[PBEsol ΔSCF on r2SCAN+rVV10 geometries] clean (100) facet of the cubic polymorph of TaN (distorted structure), surface Ta atom (bonded to 5 N, and to C of the adsorbate; 0.7 Å below the adsorbate-free surface's top heavy atom) beside reacted hexafluorobutadiene (split into C4F2 (on N and Ta) and 4 × F (on Ta)), θ = 0.65 nm⁻² (remark: its lab check passed, but had no case like this; the thin slab distorts; the surface is metastable, as it has a lower form; the slab is probably too thin, so it may be 0.4 eV off; its calibration, in a metal, may not carry over; other products may be lower): E_B(Ta 4f7/2) (E_F = 0, calibrated to one experimental line) = 23.18 eV
[HSE06 ΔSCF on r2SCAN+rVV10 geometries] Si(100)-(2×1), with one OH and one H on each dimer, and every OH on the same side of the row, Ta atom (bonded to 5 Cl, and to O of the surface) of intact adsorbed TaCl5, coverage 0.85 per nm² (remark: its lab check passed, but had no case like this; its calibration, in a metal, may not carry over; less sure, as electrons probably drifted into a level that the hole pulls down; less sure for a transition metal in a compound): Ta 4f7/2 BE (vs. E_vac of the adsorbate-free surface, one-point calibration to experiment) = 31.19 eV
[PBEsol ΔSCF on r2SCAN+rVV10 geometries] Ru(0001)-p(2×2)-O (θ = 1/4, hcp sites), Ta atom (bonded to 5 N) of intact adsorbed Ta(NMe2)5, θ = 0.99 nm⁻² (remark: its lab check passed, but had no case like this; its calibration, in a metal, may not carry over; less sure for a transition metal in a compound): E_B(Ta 4f7/2) (E_F = 0, calibrated to one experimental line) = 24.03 eV
[RPBE ΔSCF on r2SCAN+rVV10 geometries] clean Ta(110) surface, surface Ta atom (bonded to 10 Ta, and to S of the adsorbate; level with the adsorbate-free surface's top heavy atom; one of 3 alike) beside reacted EtSH (split into C2H5S (on Ta) and H (on Ta)), θ = 0.81 nm⁻² (remark: its lab check passed, but had no case like this; other products may be lower): E_B(Ta 4f7/2) (E_F = 0, calibrated to one experimental line) = 21.94 eV, ΔE_B(Ta 4f7/2) relative to the substrate line = 0.37 eV
[HSE06 ΔSCF on r2SCAN+rVV10 geometries] hydroxylated monoclinic HfO2(001), with 7.6 bridging OH per nm², Ta atom (in Cl4Ta; bonded to 4 Cl, and to 2 O of the surface) of the adsorbed product of the step O-H* + TaCl5 → O-TaCl4* + HCl, coverage 0.95 per nm² (remark: its lab check passed, but had no case like this; its calibration, in a metal, may not carry over; the product may have lower forms; less sure for a transition metal in a compound): Ta 4f7/2 BE (vs. E_vac of the adsorbate-free surface, one-point calibration to experiment) = 31.71 eV
[RPBE ΔSCF on r2SCAN+rVV10 geometries] gaseous pentakis(dimethylamido)tantalum (Ta(NMe2)5), Ta atom (bonded to 5 N), isolated, in vacuum (remark: its lab check passed, but lacked some of these elements; its calibration, in a metal, may not carry over; less sure for a transition metal in a compound): Ta 4f7/2 ionization potential (IP, relative to vacuum, aligned to one experimental line) = 29.01 eV
[r2SCAN ΔSCF on r2SCAN+rVV10 geometries] bare W(110), Ta atom (in C8H24N4Ta; bonded to 4 N, and to 2 W of the surface) of reacted Ta(NMe2)5 (split into C8H24N4Ta (on W) and C2H6N (on W)), coverage 0.88 per nm² (remark: its lab check passed, but had no case like this; its calibration, in a metal, may not carry over; other products may be lower; less sure for a transition metal in a compound): E_B(Ta 4f7/2) (E_F = 0, calibrated to one experimental line) = 23.46 eV
[r2SCAN ΔSCF on r2SCAN+rVV10 geometries] bare Mo(110), Ta atom (bonded to 5 N, and to 4 Mo of the surface) of intact adsorbed Ta(NMe2)5, coverage 0.89 per nm² (remark: its lab check passed, but had no case like this; partly dissociated, with a bond stretched by over 18%; its calibration, in a metal, may not carry over; at best metastable, as a reacted form is lower; less sure for a transition metal in a compound): E_B(Ta 4f7/2) (E_F = 0, calibrated to one experimental line) = 23.83 eV
[r2SCAN ΔSCF on r2SCAN+rVV10 geometries] a-Al₂O₃ (7.2 OH/nm²), Ta atom (bonded to 5 Cl, and to O of the surface) of intact adsorbed TaCl5, θ = 0.90 nm⁻² (remark: its lab check passed, but had no case like this; one small patch, and a learned potential made the glass; the surface is metastable, as it has a lower form; its calibration, in a metal, may not carry over; a bond of the surface opens; less sure for a transition metal in a compound): Ta 4f7/2 BE (vs. E_vac of the adsorbate-free surface, one-point calibration to experiment) = 31.25 eV
[PBEsol ΔSCF on r2SCAN+rVV10 geometries] β-Si₃N₄(0001) (6.0 NH₂/nm², 6.0 NH/nm²), Ta atom (in C6H20N4Ta; bonded to 4 N, and to N of the surface) of the adsorbed product of the step N-Ta(NMe2)4* + NH3 → N-Ta(NH2)(NMe2)3* + HNMe2 (earlier: Ta(NMe2)5 binds at N-H and loses NMe2 as HNMe2), θ = 0.67 nm⁻² (remark: its lab check passed, but had no case like this; its calibration, in a metal, may not carry over; the product may have lower forms; less sure for a transition metal in a compound): Ta 4f7/2 BE (vs. E_vac of the adsorbate-free surface, one-point calibration to experiment) = 28.21 eV
[r2SCAN ΔSCF on r2SCAN+rVV10 geometries] clean (010)-oriented NiSi surface (Pnma convention, b shorter than a and c), Ta atom (bonded to 5 Cl, and to 2 Ni and Si of the surface) of intact adsorbed TaCl5, θ = 0.89 nm⁻² (remark: its lab check passed, but had no case like this; the thin slab distorts; the surface is metastable, as it has a lower form; its calibration, in a metal, may not carry over; at best metastable, as a reacted form is lower; less sure for a transition metal in a compound): E_B(Ta 4f7/2) (E_F = 0, calibrated to one experimental line) = 25.00 eV
[PBEsol ΔSCF on r2SCAN+rVV10 geometries] amorphous SiO2 with 4.1 OH per nm², Ta atom (in a molecule with no bond to the surface; bonded to 5 N) of intact adsorbed Ta(NMe2)5, coverage 0.69 per nm² (remark: its lab check passed, but had no case like this; one small patch, and a learned potential made the glass; the surface is metastable, as it has a lower form; its calibration, in a metal, may not carry over; at best metastable, as a reacted form is lower; less sure for a transition metal in a compound): Ta 4f7/2 BE (vs. E_vac of the adsorbate-free surface, one-point calibration to experiment) = 28.94 eV
[PBEsol ΔSCF on r2SCAN+rVV10 geometries] clean Rh(111) surface, Ta atom (bonded to 5 F, and to Rh of the surface) of intact adsorbed TaF5, θ = 1.01 nm⁻² (remark: its lab check passed, but had no case like this; its calibration, in a metal, may not carry over; less sure for a transition metal in a compound): E_B(Ta 4f7/2) (E_F = 0, calibrated to one experimental line) = 25.60 eV
[r2SCAN ΔSCF on r2SCAN+rVV10 geometries] 0.25 ML O(fcc)/Ir(111)-(2×2), Ta atom (in Cl4Ta; bonded to 4 Cl, and to O and 2 Ir of the surface) of reacted TaCl5 (split into Cl4Ta (on Ir and O) and Cl (on Ir)), θ = 0.98 nm⁻² (remark: its lab check passed, but had no case like this; its calibration, in a metal, may not carry over; other products may be lower; less sure for a transition metal in a compound): E_B(Ta 4f7/2) (E_F = 0, calibrated to one experimental line) = 24.39 eV
[PBEsol ΔSCF on r2SCAN+rVV10 geometries] bare C54-TiSi2(001), Ta atom (bonded to 5 Cl, and to 2 Si and 2 Ti of the surface) of intact adsorbed TaCl5, coverage 0.64 per nm² (remark: its lab check passed, but had no case like this; the thin slab distorts; the surface is metastable, as it has a lower form; its calibration, in a metal, may not carry over; at best metastable, as a reacted form is lower; less sure for a transition metal in a compound): E_B(Ta 4f7/2) (E_F = 0, calibrated to one experimental line) = 23.43 eV